DFT results

1. SnGe2SeTe2 (P3m1), (11-20) facet, d_slab = 8.4 Å: DFT-LDA electron affinity χ 4.27 eV
2. MgCd4STe4 (Cm), (010) facet, d_slab = 9.1 Å: r2SCAN meta-GGA electron affinity χ 3.70 eV